Relaxed structures from a DFT study of the etch step (*Ge)2(*GeH)Si(OH) + H2O(g) + H2O(g) → (*Ge)(*GeH)Si(OH)2 + *GeH + H2O(g) (H2O breaking the Si-Ge back bond, with a second H2O as the proton's relay) on Si0.5Ge0.5(100), with OH on each dimer's Si and H on its Ge, on alternate sides of the row

They can include metastable forms, forms that only their symmetry keeps from distorting, and reference structures, such as a clean host or a free molecule. Many lattices were held, and may come from another functional. Learned potentials proposed many of the starting structures, and made any amorphous part.

A slab (28 Ge, 28 H, 6 O and 28 Si atoms), relaxed in r2SCAN+rVV10 with the first 32 atoms held:
90
Lattice="11.0667 0 0 0 11.0667 0 0 0 27.5" pbc="T T F"
H 3.598 0.842 6.015
H 9.121 0.841 6.005
H 4.704 1.916 6.021
H 10.257 1.954 6.036
H 0.807 3.582 6.037
H 6.372 3.599 6.017
H 1.93 4.685 6.029
H 7.483 4.721 6.046
H 9.133 6.326 6.044
H 3.584 6.371 6
H 4.724 7.489 6.036
H 10.237 7.505 6.044
H 0.831 9.102 6.049
H 6.342 9.119 6.042
H 1.928 10.234 6.017
H 7.467 10.225 6.018
Ge 2.767 0 6.959
Ge 8.3 0 6.959
Si 0 2.767 6.959
Ge 5.533 2.767 6.959
Ge 2.767 5.533 6.959
Si 8.3 5.533 6.959
Si 0 8.3 6.959
Si 5.533 8.3 6.959
Si 1.383 1.383 8.343
Ge 6.917 1.383 8.343
Si 4.15 4.15 8.343
Ge 9.683 4.15 8.343
Si 1.383 6.917 8.343
Si 6.917 6.917 8.343
Ge 4.15 9.683 8.343
Ge 9.683 9.683 8.343
Si 2.717 2.81 9.669
Si 0.052 5.517 9.707
Ge 5.544 5.528 9.727
Ge 2.759 8.275 9.747
Si 8.254 8.296 9.687
Si 5.545 11.049 9.72
Ge 0.003 0.047 9.761
Ge 8.333 2.74 9.793
Ge 4.106 1.393 10.989
Ge 9.658 6.897 10.999
Si 1.371 4.133 11.133
Si 6.941 4.162 11.081
Si 1.404 9.706 11.061
Si 9.719 1.396 11.231
Ge 4.171 6.912 11.227
Ge 6.896 9.651 11.167
Ge 5.509 2.794 12.38
Si 8.288 5.535 12.394
Ge 11.043 8.343 12.366
Si 2.775 11.049 12.372
Si 0.043 2.768 12.571
Ge 2.743 5.486 12.623
Ge 8.329 11.048 12.614
Si 5.541 8.291 12.662
Si 1.462 1.303 13.813
Ge 6.81 1.408 13.893
Ge 9.653 4.209 13.886
Si 6.979 6.819 13.88
Ge 1.3 7.002 13.903
Si 9.76 9.622 13.922
Si 4.078 9.755 13.86
Ge 4.225 4.097 14.009
Si 5.001 0.431 15.125
Ge 7.772 3.26 15.127
Si 10.561 6.053 15.119
Ge 8.805 7.773 15.129
Ge 2.228 8.9 15.143
Si 0.472 10.651 15.072
Ge 3.258 2.168 15.162
Si 6.095 5.046 15.194
H 8.129 2.782 16.548
O 0.071 0.215 16.572
H 2.804 2.488 16.606
H 8.419 8.13 16.587
H 2.614 8.531 16.597
O 5.395 10.949 16.639
O 11.02 5.631 16.686
O 5.789 5.416 16.765
H 0.763 6.059 16.987
H 5.795 0.52 17.238
H 10.671 10.689 17.17
H 10.68 2.209 17.319
H 10.909 3.738 17.299
H 6.595 5.365 17.322
O 10.437 3.033 17.766
H 8.817 4.259 17.942
O 8.324 5.099 17.946
H 9.018 5.764 17.877

A slab (28 Ge, 28 H, 6 O and 28 Si atoms), relaxed in r2SCAN+rVV10 with the first 32 atoms held:
90
Lattice="11.0667 0 0 0 11.0667 0 0 0 27.5" pbc="T T F"
H 3.598 0.842 6.015
H 9.121 0.841 6.005
H 4.704 1.916 6.021
H 10.257 1.954 6.036
H 0.807 3.582 6.037
H 6.372 3.599 6.017
H 1.93 4.685 6.029
H 7.483 4.721 6.046
H 9.133 6.326 6.044
H 3.584 6.371 6
H 4.724 7.489 6.036
H 10.237 7.505 6.044
H 0.831 9.102 6.049
H 6.342 9.119 6.042
H 1.928 10.234 6.017
H 7.467 10.225 6.018
Ge 2.767 0 6.959
Ge 8.3 0 6.959
Si 0 2.767 6.959
Ge 5.533 2.767 6.959
Ge 2.767 5.533 6.959
Si 8.3 5.533 6.959
Si 0 8.3 6.959
Si 5.533 8.3 6.959
Si 1.383 1.383 8.343
Ge 6.917 1.383 8.343
Si 4.15 4.15 8.343
Ge 9.683 4.15 8.343
Si 1.383 6.917 8.343
Si 6.917 6.917 8.343
Ge 4.15 9.683 8.343
Ge 9.683 9.683 8.343
Si 2.721 2.821 9.674
Si 0.056 5.515 9.704
Ge 5.515 5.539 9.734
Si 8.266 8.302 9.686
Si 5.546 11.053 9.717
Ge 0.014 0.015 9.758
Ge 8.328 2.748 9.785
Ge 2.749 8.278 9.755
Ge 4.112 1.399 10.986
Ge 9.681 6.908 10.995
Si 1.358 4.132 11.143
Si 6.927 4.174 11.064
Si 1.398 9.682 11.103
Si 9.726 1.38 11.181
Ge 6.914 9.668 11.157
Ge 4.126 6.909 11.261
Si 8.291 5.548 12.349
Si 2.77 0.007 12.372
Ge 5.524 2.799 12.381
Ge 11.044 8.304 12.441
Si 0.047 2.708 12.526
Ge 8.343 0.024 12.604
Si 5.562 8.294 12.624
Ge 2.675 5.485 12.701
Ge 9.601 4.12 13.742
Si 1.473 1.324 13.848
Si 7.012 6.841 13.84
Si 4.162 9.809 13.791
Ge 6.852 1.458 13.928
Si 9.765 9.676 13.912
Ge 4.229 4.096 13.998
Ge 1.263 7.016 14.091
H 10.518 5.102 14.498
Si 5.047 0.45 15.109
Si 6.098 5.094 15.145
Ge 2.348 8.973 15.063
Si 0.525 10.634 15.073
Ge 3.294 2.166 15.172
Ge 7.799 3.334 15.169
Ge 8.658 7.97 15.183
Si 10.686 6.864 15.911
O 0.061 2.774 16.065
H 10.923 3.61 16.513
H 8.009 8.543 16.47
H 2.752 8.682 16.547
H 2.904 2.474 16.632
H 8.211 2.985 16.617
O 5.433 10.92 16.614
O 0.148 11.06 16.645
H 11.017 2.052 16.697
O 5.821 5.511 16.731
O 10.587 5.474 16.834
H 5.438 6.381 16.882
O 0.066 8.025 17.043
H 5.914 0.453 17.192
H 1.016 8.093 17.218
H 10.904 10.296 17.151
H 10.537 5.69 17.772

A slab (28 Ge, 28 H, 6 O and 28 Si atoms), relaxed in r2SCAN+rVV10 with the first 32 atoms held:
90
Lattice="11.0667 0 0 0 11.0667 0 0 0 27.5" pbc="T T F"
H 3.598 0.842 6.015
H 9.121 0.841 6.005
H 4.704 1.916 6.021
H 10.257 1.954 6.036
H 0.807 3.582 6.037
H 6.372 3.599 6.017
H 1.93 4.685 6.029
H 7.483 4.721 6.046
H 9.133 6.326 6.044
H 3.584 6.371 6
H 4.724 7.489 6.036
H 10.237 7.505 6.044
H 0.831 9.102 6.049
H 6.342 9.119 6.042
H 1.928 10.234 6.017
H 7.467 10.225 6.018
Ge 2.767 0 6.959
Ge 8.3 0 6.959
Si 0 2.767 6.959
Ge 5.533 2.767 6.959
Ge 2.767 5.533 6.959
Si 8.3 5.533 6.959
Si 0 8.3 6.959
Si 5.533 8.3 6.959
Si 1.383 1.383 8.343
Ge 6.917 1.383 8.343
Si 4.15 4.15 8.343
Ge 9.683 4.15 8.343
Si 1.383 6.917 8.343
Si 6.917 6.917 8.343
Ge 4.15 9.683 8.343
Ge 9.683 9.683 8.343
Si 2.719 2.812 9.675
Si 0.047 5.519 9.705
Ge 5.539 5.528 9.723
Ge 2.757 8.276 9.747
Si 8.253 8.304 9.692
Si 5.548 11.049 9.717
Ge 0.003 0.041 9.763
Ge 8.337 2.735 9.792
Ge 4.11 1.384 10.988
Ge 9.662 6.906 10.999
Si 1.358 4.132 11.131
Si 6.939 4.16 11.068
Si 1.398 9.697 11.067
Si 9.72 1.387 11.234
Ge 4.17 6.911 11.224
Ge 6.903 9.672 11.176
Ge 5.535 2.771 12.373
Si 8.279 5.538 12.372
Ge 11.047 8.334 12.389
Si 2.77 11.048 12.368
Si 0.034 2.761 12.572
Ge 2.719 5.498 12.611
Si 5.538 8.304 12.648
Ge 8.349 11.05 12.652
Si 1.444 1.284 13.811
Ge 6.836 1.432 13.944
Ge 4.197 4.07 13.944
Ge 9.638 4.228 13.857
Si 6.992 6.846 13.854
Ge 1.302 6.999 13.937
Si 4.074 9.753 13.851
Si 9.779 9.611 13.959
Si 5.012 0.416 15.117
Ge 3.266 2.141 15.129
Si 6.016 5.097 15.103
Si 10.573 6.012 15.148
Si 0.483 10.645 15.132
Ge 7.757 3.344 15.171
Ge 8.821 7.749 15.153
Ge 2.243 8.899 15.161
O 0.095 0.093 16.642
H 2.856 2.442 16.595
H 8.149 3.008 16.634
O 5.446 5.562 16.614
H 8.375 8.102 16.594
H 2.668 8.524 16.6
O 5.378 10.931 16.639
O 11.013 5.482 16.66
H 0.141 1.057 16.814
H 0.905 5.593 16.87
H 11.03 3.657 17.039
H 3.468 5.534 16.99
H 6.005 6.168 17.113
H 5.896 0.453 17.197
H 2.62 4.267 17.172
O 2.566 5.232 17.191
O 0.177 2.768 17.388
H 10.852 2.757 18.268

A slab (28 Ge, 28 H, 6 O and 28 Si atoms), relaxed in r2SCAN+rVV10 with the first 32 atoms held:
90
Lattice="11.0667 0 0 0 11.0667 0 0 0 27.5" pbc="T T F"
H 3.598 0.842 6.015
H 9.121 0.841 6.005
H 4.704 1.916 6.021
H 10.257 1.954 6.036
H 0.807 3.582 6.037
H 6.372 3.599 6.017
H 1.93 4.685 6.029
H 7.483 4.721 6.046
H 9.133 6.326 6.044
H 3.584 6.371 6
H 4.724 7.489 6.036
H 10.237 7.505 6.044
H 0.831 9.102 6.049
H 6.342 9.119 6.042
H 1.928 10.234 6.017
H 7.467 10.225 6.018
Ge 2.767 0 6.959
Ge 8.3 0 6.959
Si 0 2.767 6.959
Ge 5.533 2.767 6.959
Ge 2.767 5.533 6.959
Si 8.3 5.533 6.959
Si 0 8.3 6.959
Si 5.533 8.3 6.959
Si 1.383 1.383 8.343
Ge 6.917 1.383 8.343
Si 4.15 4.15 8.343
Ge 9.683 4.15 8.343
Si 1.383 6.917 8.343
Si 6.917 6.917 8.343
Ge 4.15 9.683 8.343
Ge 9.683 9.683 8.343
Si 2.719 2.813 9.673
Si 0.047 5.518 9.705
Ge 5.538 5.53 9.723
Ge 2.756 8.279 9.749
Si 8.253 8.303 9.691
Si 5.545 11.049 9.717
Ge 0.004 0.041 9.763
Ge 8.339 2.735 9.793
Ge 4.106 1.383 10.988
Ge 9.66 6.903 10.998
Si 1.359 4.132 11.132
Si 6.941 4.162 11.066
Si 1.399 9.701 11.072
Si 9.724 1.389 11.235
Ge 4.17 6.917 11.225
Ge 6.901 9.669 11.174
Ge 5.54 2.766 12.364
Si 8.275 5.541 12.375
Ge 11.051 8.327 12.385
Si 2.762 11.061 12.38
Si 0.039 2.761 12.577
Ge 2.724 5.498 12.609
Ge 8.348 11.047 12.643
Si 5.541 8.304 12.653
Si 1.441 1.295 13.841
Si 4.082 9.767 13.846
Ge 6.842 1.429 13.937
Ge 4.209 4.073 13.93
Ge 9.642 4.23 13.851
Si 6.99 6.844 13.868
Ge 1.303 6.991 13.941
Si 9.774 9.601 13.944
Si 5.022 0.424 15.122
Ge 3.28 2.162 15.138
Si 6.026 5.077 15.105
Ge 2.238 8.916 15.133
Si 0.461 10.637 15.13
Ge 7.772 3.335 15.162
Si 10.573 6.004 15.155
Ge 8.824 7.748 15.158
H 2.921 2.529 16.606
H 8.164 2.995 16.623
O 5.443 5.484 16.626
H 8.385 8.114 16.597
H 2.67 8.593 16.593
O 5.398 10.922 16.634
O 0.061 0.005 16.657
O 11.003 5.456 16.66
H 11.041 0.966 16.841
H 0.89 5.563 16.885
H 10.887 3.568 16.998
H 3.465 5.498 17.008
H 5.945 0.421 17.187
O 0.147 2.667 17.174
O 2.581 5.838 17.227
H 6.042 5.961 17.212
H 2.692 6.798 17.201
H 1.099 2.782 17.283

A slab (28 Ge, 28 H, 6 O and 28 Si atoms), relaxed in r2SCAN+rVV10 with the first 32 atoms held:
90
Lattice="11.0667 0 0 0 11.0667 0 0 0 27.5" pbc="T T F"
H 3.598 0.842 6.015
H 9.121 0.841 6.005
H 4.704 1.916 6.021
H 10.257 1.954 6.036
H 0.807 3.582 6.037
H 6.372 3.599 6.017
H 1.93 4.685 6.029
H 7.483 4.721 6.046
H 9.133 6.326 6.044
H 3.584 6.371 6
H 4.724 7.489 6.036
H 10.237 7.505 6.044
H 0.831 9.102 6.049
H 6.342 9.119 6.042
H 1.928 10.234 6.017
H 7.467 10.225 6.018
Ge 2.767 0 6.959
Ge 8.3 0 6.959
Si 0 2.767 6.959
Ge 5.533 2.767 6.959
Ge 2.767 5.533 6.959
Si 8.3 5.533 6.959
Si 0 8.3 6.959
Si 5.533 8.3 6.959
Si 1.383 1.383 8.343
Ge 6.917 1.383 8.343
Si 4.15 4.15 8.343
Ge 9.683 4.15 8.343
Si 1.383 6.917 8.343
Si 6.917 6.917 8.343
Ge 4.15 9.683 8.343
Ge 9.683 9.683 8.343
Si 2.719 2.812 9.675
Si 0.045 5.522 9.708
Ge 5.538 5.528 9.722
Ge 2.756 8.274 9.746
Si 8.254 8.303 9.693
Si 5.55 11.047 9.716
Ge 0.006 0.039 9.763
Ge 8.338 2.737 9.791
Ge 4.113 1.383 10.984
Ge 9.66 6.909 11.011
Si 1.359 4.136 11.132
Si 6.942 4.162 11.066
Si 1.397 9.692 11.069
Si 9.726 1.394 11.23
Ge 4.164 6.908 11.223
Ge 6.904 9.669 11.177
Ge 5.539 2.771 12.365
Si 8.275 5.538 12.382
Ge 11.052 8.333 12.405
Si 2.775 11.044 12.36
Si 0.04 2.767 12.574
Ge 2.715 5.499 12.621
Si 5.534 8.296 12.642
Ge 8.355 11.057 12.639
Si 1.464 1.29 13.802
Si 4.076 9.744 13.84
Ge 6.846 1.432 13.93
Ge 4.203 4.065 13.939
Ge 9.643 4.23 13.866
Si 6.978 6.844 13.862
Ge 1.292 6.989 13.969
Si 9.779 9.631 13.96
Si 5.032 0.4 15.093
Ge 3.3 2.125 15.119
Si 6.014 5.082 15.114
Ge 8.797 7.784 15.141
Si 0.49 10.667 15.123
Ge 7.764 3.337 15.17
Si 10.521 6.041 15.169
Ge 2.243 8.909 15.163
O 0.095 0.165 16.625
H 2.95 2.385 16.599
H 8.159 2.991 16.631
O 5.418 5.495 16.628
H 8.36 8.128 16.586
H 2.672 8.552 16.607
O 5.4 10.91 16.614
O 10.856 5.625 16.734
H 0.315 1.095 16.807
H 10.922 4.666 16.925
H 5.899 0.439 17.181
H 3.432 5.117 17.167
H 1.964 5.639 17.19
H 5.964 6.08 17.164
O 0.497 3.028 17.405
H 1.381 3.462 17.41
O 2.529 4.898 17.448
H 0.265 2.934 18.336

A slab (28 Ge, 28 H, 6 O and 28 Si atoms), relaxed in r2SCAN+rVV10 with the first 32 atoms held:
90
Lattice="11.0667 0 0 0 11.0667 0 0 0 27.5" pbc="T T F"
H 3.598 0.842 6.015
H 9.121 0.841 6.005
H 4.704 1.916 6.021
H 10.257 1.954 6.036
H 0.807 3.582 6.037
H 6.372 3.599 6.017
H 1.93 4.685 6.029
H 7.483 4.721 6.046
H 9.133 6.326 6.044
H 3.584 6.371 6
H 4.724 7.489 6.036
H 10.237 7.505 6.044
H 0.831 9.102 6.049
H 6.342 9.119 6.042
H 1.928 10.234 6.017
H 7.467 10.225 6.018
Ge 2.767 0 6.959
Ge 8.3 0 6.959
Si 0 2.767 6.959
Ge 5.533 2.767 6.959
Ge 2.767 5.533 6.959
Si 8.3 5.533 6.959
Si 0 8.3 6.959
Si 5.533 8.3 6.959
Si 1.383 1.383 8.343
Ge 6.917 1.383 8.343
Si 4.15 4.15 8.343
Ge 9.683 4.15 8.343
Si 1.383 6.917 8.343
Si 6.917 6.917 8.343
Ge 4.15 9.683 8.343
Ge 9.683 9.683 8.343
Si 2.72 2.809 9.672
Si 0.051 5.514 9.705
Ge 5.54 5.53 9.725
Ge 2.757 8.278 9.746
Si 8.253 8.301 9.688
Si 5.544 11.05 9.72
Ge 0.001 0.045 9.763
Ge 8.334 2.739 9.792
Ge 4.108 1.389 10.995
Ge 9.658 6.898 10.993
Si 1.366 4.127 11.132
Si 6.939 4.161 11.075
Si 1.403 9.706 11.063
Si 9.718 1.396 11.232
Ge 4.169 6.917 11.224
Ge 6.9 9.663 11.17
Ge 5.521 2.786 12.38
Si 8.278 5.542 12.382
Ge 11.046 8.335 12.364
Si 2.768 11.054 12.38
Si 0.04 2.762 12.576
Ge 2.738 5.484 12.61
Ge 8.333 11.057 12.63
Si 5.54 8.3 12.655
Si 1.451 1.298 13.833
Ge 6.818 1.423 13.927
Ge 9.646 4.224 13.866
Si 6.975 6.83 13.87
Ge 1.305 6.994 13.905
Si 9.767 9.614 13.918
Si 4.085 9.762 13.857
Ge 4.225 4.096 13.98
Si 4.992 0.44 15.134
Ge 7.772 3.306 15.148
Si 10.554 6.056 15.113
Ge 8.8 7.774 15.126
Ge 2.247 8.887 15.136
Si 0.481 10.62 15.085
Ge 3.255 2.183 15.157
Si 6.06 5.083 15.188
O 0.087 0.109 16.607
H 2.823 2.512 16.606
H 8.185 2.894 16.582
H 8.411 8.135 16.581
H 2.631 8.519 16.591
O 5.663 5.521 16.711
O 10.989 5.625 16.683
O 5.361 10.957 16.656
H 0.822 5.857 16.936
H 10.657 10.56 17.155
H 5.64 0.551 17.297
H 6.204 5.153 17.455
H 10.185 4.578 17.875
H 9.946 3.109 18.25
O 9.744 4.006 18.535
H 8.046 4.302 18.618
O 7.075 4.462 18.71
H 6.975 4.934 19.542

A slab (28 Ge, 26 H, 5 O and 28 Si atoms), relaxed in r2SCAN+rVV10 with the first 32 atoms held:
87
Lattice="11.0667 0 0 0 11.0667 0 0 0 27.5" pbc="T T F"
H 3.598 0.842 6.015
H 9.121 0.841 6.005
H 4.704 1.916 6.021
H 10.257 1.954 6.036
H 0.807 3.582 6.037
H 6.372 3.599 6.017
H 1.93 4.685 6.029
H 7.483 4.721 6.046
H 9.133 6.326 6.044
H 3.584 6.371 6
H 4.724 7.489 6.036
H 10.237 7.505 6.044
H 0.831 9.102 6.049
H 6.342 9.119 6.042
H 1.928 10.234 6.017
H 7.467 10.225 6.018
Ge 2.767 0 6.959
Ge 8.3 0 6.959
Si 0 2.767 6.959
Ge 5.533 2.767 6.959
Ge 2.767 5.533 6.959
Si 8.3 5.533 6.959
Si 0 8.3 6.959
Si 5.533 8.3 6.959
Si 1.383 1.383 8.343
Ge 6.917 1.383 8.343
Si 4.15 4.15 8.343
Ge 9.683 4.15 8.343
Si 1.383 6.917 8.343
Si 6.917 6.917 8.343
Ge 4.15 9.683 8.343
Ge 9.683 9.683 8.343
Si 2.721 2.824 9.673
Si 0.056 5.514 9.705
Ge 5.513 5.541 9.737
Si 8.268 8.301 9.687
Si 5.547 11.051 9.717
Ge 0.015 0.011 9.756
Ge 8.325 2.751 9.783
Ge 2.751 8.276 9.756
Ge 4.114 1.402 10.982
Ge 9.688 6.912 10.998
Si 1.368 4.142 11.145
Si 6.925 4.174 11.068
Si 1.392 9.673 11.103
Si 9.715 1.37 11.169
Ge 6.912 9.664 11.158
Ge 4.123 6.91 11.268
Si 8.284 5.562 12.348
Ge 5.521 2.798 12.387
Si 2.779 11.064 12.356
Si 0.044 2.699 12.495
Ge 11.056 8.291 12.457
Ge 8.34 0.02 12.606
Si 5.56 8.296 12.63
Ge 2.657 5.511 12.72
Ge 9.604 4.118 13.706
Si 1.468 1.31 13.815
Si 4.144 9.803 13.794
Ge 6.845 1.448 13.935
Si 7.017 6.851 13.855
Si 9.757 9.665 13.909
Ge 4.228 4.114 13.994
Ge 1.231 7.011 14.149
H 10.567 5.054 14.465
Si 0.531 10.607 15.045
Si 5.025 0.445 15.115
Ge 3.281 2.179 15.15
Ge 2.358 8.952 15.099
Ge 7.805 3.327 15.158
Si 6.104 5.095 15.156
Ge 8.656 7.978 15.208
Si 10.676 6.905 16.038
H 10.368 4.719 16.43
H 7.957 8.605 16.441
H 2.831 2.48 16.603
H 8.267 2.989 16.595
H 2.784 8.729 16.567
O 0.047 10.887 16.629
O 5.371 10.92 16.625
O 5.837 5.469 16.746
O 10.583 5.523 16.911
H 5.368 6.286 16.944
H 11.031 8.901 17.106
H 0.687 0.261 17.199
H 5.822 0.442 17.237
O 0.123 7.948 17.19

A slab (28 Ge, 26 H, 5 O and 28 Si atoms), relaxed in r2SCAN+rVV10 with the first 32 atoms held:
87
Lattice="11.0667 0 0 0 11.0667 0 0 0 27.5" pbc="T T F"
H 3.598 0.842 6.015
H 9.121 0.841 6.005
H 4.704 1.916 6.021
H 10.257 1.954 6.036
H 0.807 3.582 6.037
H 6.372 3.599 6.017
H 1.93 4.685 6.029
H 7.483 4.721 6.046
H 9.133 6.326 6.044
H 3.584 6.371 6
H 4.724 7.489 6.036
H 10.237 7.505 6.044
H 0.831 9.102 6.049
H 6.342 9.119 6.042
H 1.928 10.234 6.017
H 7.467 10.225 6.018
Ge 2.767 0 6.959
Ge 8.3 0 6.959
Si 0 2.767 6.959
Ge 5.533 2.767 6.959
Ge 2.767 5.533 6.959
Si 8.3 5.533 6.959
Si 0 8.3 6.959
Si 5.533 8.3 6.959
Si 1.383 1.383 8.343
Ge 6.917 1.383 8.343
Si 4.15 4.15 8.343
Ge 9.683 4.15 8.343
Si 1.383 6.917 8.343
Si 6.917 6.917 8.343
Ge 4.15 9.683 8.343
Ge 9.683 9.683 8.343
Si 2.723 2.821 9.674
Si 0.057 5.513 9.704
Ge 5.514 5.542 9.735
Si 8.266 8.301 9.687
Si 5.546 11.052 9.717
Ge 0.014 0.014 9.757
Ge 8.326 2.75 9.784
Ge 2.75 8.278 9.756
Ge 4.112 1.399 10.987
Ge 9.687 6.911 10.996
Si 1.367 4.136 11.144
Si 6.925 4.173 11.065
Si 1.393 9.679 11.102
Si 9.716 1.372 11.176
Ge 6.911 9.665 11.158
Ge 4.126 6.913 11.265
Si 8.286 5.556 12.345
Ge 5.523 2.797 12.385
Ge 11.047 8.302 12.447
Si 2.776 11.064 12.366
Si 0.048 2.699 12.507
Ge 8.34 0.016 12.609
Si 5.557 8.301 12.632
Ge 2.666 5.505 12.708
Ge 9.597 4.112 13.715
Si 1.465 1.303 13.831
Si 7.011 6.844 13.843
Si 4.14 9.799 13.806
Ge 6.844 1.45 13.934
Si 9.768 9.675 13.916
Ge 4.217 4.096 13.99
Ge 1.251 7.021 14.111
H 10.544 5.068 14.477
Si 5.027 0.446 15.117
Si 6.067 5.106 15.139
Ge 2.341 8.961 15.107
Si 0.525 10.626 15.094
Ge 3.275 2.174 15.166
Ge 7.789 3.337 15.161
Ge 8.657 7.97 15.186
Si 10.677 6.86 15.95
H 10.504 4.672 16.501
H 7.985 8.543 16.462
O 0.141 0.02 16.639
H 2.84 2.498 16.614
H 8.255 2.991 16.597
H 2.784 8.686 16.565
O 5.399 10.921 16.622
O 5.616 5.558 16.67
O 10.626 5.53 16.918
O 0.048 8.038 17.046
H 6.169 6.212 17.109
H 5.791 0.47 17.248
H 10.964 10.324 17.182
H 0.737 7.772 17.668

A slab (28 Ge, 26 H, 5 O and 28 Si atoms), relaxed in r2SCAN+rVV10 with the first 32 atoms held:
87
Lattice="11.0667 0 0 0 11.0667 0 0 0 27.5" pbc="T T F"
H 3.598 0.842 6.015
H 9.121 0.841 6.005
H 4.704 1.916 6.021
H 10.257 1.954 6.036
H 0.807 3.582 6.037
H 6.372 3.599 6.017
H 1.93 4.685 6.029
H 7.483 4.721 6.046
H 9.133 6.326 6.044
H 3.584 6.371 6
H 4.724 7.489 6.036
H 10.237 7.505 6.044
H 0.831 9.102 6.049
H 6.342 9.119 6.042
H 1.928 10.234 6.017
H 7.467 10.225 6.018
Ge 2.767 0 6.959
Ge 8.3 0 6.959
Si 0 2.767 6.959
Ge 5.533 2.767 6.959
Ge 2.767 5.533 6.959
Si 8.3 5.533 6.959
Si 0 8.3 6.959
Si 5.533 8.3 6.959
Si 1.383 1.383 8.343
Ge 6.917 1.383 8.343
Si 4.15 4.15 8.343
Ge 9.683 4.15 8.343
Si 1.383 6.917 8.343
Si 6.917 6.917 8.343
Ge 4.15 9.683 8.343
Ge 9.683 9.683 8.343
Si 2.723 2.821 9.674
Si 0.057 5.514 9.704
Ge 5.514 5.54 9.734
Si 8.266 8.301 9.687
Si 5.546 11.052 9.718
Ge 0.014 0.014 9.756
Ge 8.327 2.748 9.784
Ge 2.751 8.277 9.755
Ge 4.114 1.401 10.988
Ge 9.683 6.908 10.995
Si 1.365 4.134 11.144
Si 6.924 4.171 11.064
Si 1.395 9.678 11.101
Si 9.715 1.37 11.176
Ge 6.912 9.666 11.158
Ge 4.126 6.912 11.264
Si 8.288 5.547 12.344
Si 2.776 -0.001 12.366
Ge 5.524 2.798 12.389
Ge 11.043 8.305 12.444
Si 0.043 2.7 12.505
Ge 8.336 0.019 12.612
Si 5.562 8.295 12.63
Ge 2.675 5.496 12.706
Ge 9.611 4.122 13.721
Si 1.466 1.311 13.828
Si 7.019 6.841 13.844
Si 4.158 9.809 13.801
Ge 6.848 1.458 13.944
Si 9.766 9.677 13.916
Ge 4.235 4.108 14.002
Ge 1.254 7.019 14.098
H 10.569 5.085 14.439
Si 5.023 0.461 15.123
Ge 2.343 8.971 15.073
Si 0.522 10.636 15.087
Ge 3.272 2.187 15.162
Ge 7.826 3.329 15.173
Si 6.115 5.09 15.153
Ge 8.661 7.972 15.187
Si 10.684 6.855 15.923
H 7.993 8.553 16.459
H 2.766 8.677 16.547
O 0.16 0.015 16.641
H 2.833 2.501 16.61
H 8.27 2.975 16.609
O 5.371 10.936 16.635
O 10.606 5.425 16.743
O 5.837 5.508 16.737
H 5.422 6.362 16.89
O 0.053 8.015 17.053
H 10.91 10.334 17.165
H 5.73 0.498 17.269
H 0.982 8.015 17.32
H 10.432 5.525 17.685
